Simulation summary

## wurtzite AlN in P63mc, S on N's site next to Si on Al's site, charge +1, Cs symmetry
PBEsol at r2SCAN's lattice results
average distance between the defect Si atom and 3 neighboring N atoms: 1.781 Å